Calculated properties

DFT-PBEsol gives a (1 0 0)-oriented surface of TiWO4 (space group Pmn21) (8.5 Å film) a near-Fermi-level density of states (DOS, window half-width ≈ 0.2 eV) of 0.408 states/eV per atom. SevenNet-0 (machine-learned potential) predicts that NaRbH2O2 (space group Pm) has a volume per atom of 17.2 Å³ per atom.